DFT results

| Compound | Symmetry | System | Functional | Remark | Result |
|---|---|---|---|---|---|
| ZnNb2C | P63/mmc, no. 194 | - | PBEsol+DMFT | - | highest long-lived on-site d-electron moment in the paramagnetic (PM) phase 0.054 Bohr magnetons; largest instantaneous d-shell moment m_inst 1.708 Bohr magnetons; quasiparticle mass enhancement 1/Z 1.090 |
| MoTa3C4 | Pmmm, no. 47 | - | DFT-HSE06 | - | computed bandgap energy 0.00 eV |
| Rb2TeBr4I2 | C2/m, no. 12 | with the lattice vectors of K2TeBr4I2 | DFT-HSE06 | - | computed bandgap energy 2.15 eV |
| ZnNb2Sc | P4/mmm, no. 123 | - | DFT-HSE06 | - | enthalpy of formation 0.03 eV per atom |
| Ba3Mg3AsP2H3 | R3 | - | DFT-r2SCAN | without LO-TO splitting | highest phonon wavenumber at q = 0 (without LO–TO splitting) 994 cm^-1 |
| Zr3VO | Pm-3m | - | DFT-HSE06 | - | computed bandgap energy 0.00 eV |
| TiSTe | P63mc | - | HSEsol | - | computed bandgap energy 0.00 eV |
| HgNaSb | P4/nmm, no. 129 | - | DFT-HSE06 | - | computed bandgap energy 0.00 eV |